Calculated properties

## ZnTeO3 in Pnma, Li on Zn's site
the study of a defect (r2SCAN+rVV10, against HSE06's band edges) results
defect's formation energy in mid-gap, under the growth that favours it: -0.37 eV

## tetragonal Ru2Ta3O10 in No. 136
r2SCAN results
calculated band gap: 0.0 eV

## tetragonal Mg4InGa7Te16(001) surface in No. 81
r2SCAN results
surface energy: 0.3 J/m2

## Ta4Fe2Al in P6/mmm, (10-10) surface
r2SCAN results
surface energy: 2.7 J/m2

## monoclinic Zr8C2N(001) surface in No. 12
r2SCAN+rVV10 results
work function: 4.2 eV

## orthorhombic beryllium silicon nitride in No. 26
HSE06 results
remark: without LO-TO splitting
top optical phonon: 910 cm-1

## ZnInAsTe in Pmn21
r2SCAN+rVV10 results
binding energy of a hydrogen-like donor: 6.0 meV
orbital radius of a hydrogen-like donor: 98.1 Å
static permittivity that screens a point charge: 12.2

## tetragonal europium titanate(100) surface
r2SCAN results
remark: on (100), with the saddle 0.59 eV below the gas
barrier to splitting gaseous NH3 in r2SCAN: 0.00 eV

## tetragonal NaSr2YRu4Si4 in No. 123
r2SCAN results
density: 5.06 g/cm³
energy above competing phases: -1 meV/atom
cohesive energy: 5.12 eV/atom
states at Fermi level: 0.39 per eV per atom

## monoclinic Ca5Si2N6 in No. 12
r2SCAN results
electronic permittivity by r2SCAN: 4.77

## monoclinic Co2ScAl3O8 in No. 4
r2SCAN+U results
net moment: 0.0 μB/atom

## Se6S in C2
r2SCAN results
bulk modulus: 13 GPa

## rhombohedral Mg45Cd3N32(02-21) surface in No. 146
r2SCAN results
surface energy: 1.2 J/m2

## monoclinic Rh4GaGeAs2(011) surface in No. 6
RPBE results
remark: on the As side of (011), next to Rh
barrier to splitting gaseous H2 in RPBE: 0.23 eV
energy of H2's fragments side by side in RPBE: 0.11 eV

## BaPbGaTaO6 in F-43m
r2SCAN results
electronic permittivity by r2SCAN: 5.25

## tetragonal Cu15Sb4BTe20 in No. 82
r2SCAN results
density: 6.16 g/cm³
energy above competing phases: 52 meV/atom
cohesive energy: 3.05 eV/atom
states at Fermi level: 0.38 per eV per atom

## orthorhombic Hf3W5Se10Cl6F6 in No. 38
r2SCAN+rVV10 results
energy of formation: -1.8 eV/atom

## Ag16Cd7RuSi8Te8Se24 in Cm
r2SCAN+rVV10 results
largest atomic moment: 2.31 μB
magnetisation: 0.00 T
lead of parallel spins over the best other order: -5 meV per magnetic atom

## cubic Ni7Ge in No. 225
r2SCAN results
energy of formation: -0.1 eV/atom

## orthorhombic Pt3CuAl(151) surface in No. 63
r2SCAN results
work function: 5.2 eV

## monoclinic Zn2Al2Se5 in No. 4, As atom occupying a Se lattice site
the study of a defect (r2SCAN, along one configuration coordinate) results
room-temperature width of the acceptor's emission band: 0.35 eV
defect's Huang-Rhys factor: 15.2

## tetragonal Sr2FeTiO6 in No. 123
r2SCAN+U results
shear modulus: 112 GPa
Young's modulus: 277 GPa

## In7AlAs8 in P-42m
r2SCAN+rVV10 results
volume: 27 Å³/atom

## triclinic MgSc8SiS10 in No. 2
LDA results
bulk modulus: 82 GPa